- CaMg₂AsP (#164), 2/2 SL: PET-MAD-S 1.6 (machine-learned potential) formation energy per atom -1.14 eV per atom
- TiRhPtIn (#119): r2SCAN meta-GGA formation energy per atom -0.80 eV per atom